First-principles data

PET-MAD-S 1.6 (machine-learned potential) predicts that PbSi₃C₂Ge₂ [Cmm2, No. 35] (uniaxial strain ∥ [001]: -3%) has an average volume per atom of 16.8 A^3/atom.